DFT results

Na$_{4}$OI$_{2}$ [#139] by DFT (r2SCAN) (remark: doubtful: it includes the strain energy of another functional's geometry) => formation energy per atom -1.55 eV per atom
ThMn12-type Be$_{12}$Ti by PET-OMAD-S (machine-learned potential) => formation energy per atom -0.15 eV per atom